Simulation summary

Formula; Symmetry; System; Theory; Surface energy γ relative to the bulk crystal and gas-phase H2 [J/m²]
SnGe; F-43m; (110) surface, 4.3 Å film, hydrogen-capped; PBEsol; 0.412